binary-encounter-Bethe (BEB) theory on G0W0 levels//ωB97X-D3(BJ) gives gaseous Se(tBu)Cl (name: (tert-butyl)chloroselenium) (remark: this method missed its lab check) a peak total electron-impact ionization cross section of 19.6 Å².

binary-encounter-Bethe (BEB) theory on G0W0 levels//ωB97X-D3(BJ) predicts that gaseous GaCl3(OMe2) (name: trichloro(dimethyl ether)gallium) (remark: this method missed its lab check) has a peak total electron-impact ionization cross section of 20.1 Å².

binary-encounter-Bethe (BEB) theory on G0W0 levels//ωB97X-D3(BJ) gives gaseous Zn(NHtBu) (name: (tert-butylamido)zinc) (remark: this method missed its lab check) a peak total electron-impact ionization cross section of 17.6 Å².

binary-encounter-Bethe (BEB) theory on G0W0 levels//ωB97X-D3(BJ) gives gaseous Te(OH) (name: hydroxotellurium) (remark: this method missed its lab check) a peak total electron-impact ionization cross section of 7.40 Å².

binary-encounter-Bethe (BEB) theory on G0W0 levels//ωB97X-D3(BJ) predicts that gaseous Mg(NH2)(OiPr) (name: amido(isopropoxo)magnesium) (remark: this method missed its lab check) has a peak total electron-impact ionization cross section of 16.7 Å².

binary-encounter-Bethe (BEB) theory on Hartree-Fock orbitals with an ωB97M-V threshold predicts that gaseous Pt(CO)3(NMe3) (name: tricarbonyl(trimethylamine)platinum) (remark: not checked against measurements) has a peak total electron-impact ionization cross section of 23.7 Å² and an electron energy at the peak of the ionization cross section of 85 eV.

binary-encounter-Bethe (BEB) theory on Hartree-Fock orbitals with an ωB97M-V threshold gives gaseous Hf(OMe)4(PMe3) (name: tetramethoxo(trimethylphosphine)hafnium) (remark: not checked against measurements) a peak total electron-impact ionization cross section of 33.1 Å² and an electron energy at the peak of the ionization cross section of 80 eV.

binary-encounter-Bethe (BEB) theory on Hartree-Fock orbitals with an ωB97M-V threshold gives gaseous CoCp(CO)(CNMe) (name: carbonyl(cyclopentadienyl)(methyl isocyanide)cobalt) (remark: not checked against measurements; its ionization threshold is unsure) a peak total electron-impact ionization cross section of 22.3 Å² and an electron energy at the peak of the ionization cross section of 86 eV.

binary-encounter-Bethe (BEB) theory on G0W0 levels//ωB97X-D3(BJ) gives gaseous GeF3Cl (name: chlorotrifluorogermane) (remark: this method missed its lab check) a peak total electron-impact ionization cross section of 8.71 Å².

binary-encounter-Bethe (BEB) theory on G0W0 levels//ωB97X-D3(BJ) gives gaseous Te(NMe2)2 (name: bis(dimethylamido)tellurium) (remark: this method missed its lab check) a peak total electron-impact ionization cross section of 23.0 Å².

binary-encounter-Bethe (BEB) theory on G0W0 levels//ωB97X-D3(BJ) gives gaseous SeO2F (name: fluorodioxoselenium) (remark: this method missed its lab check) a peak total electron-impact ionization cross section of 7.25 Å².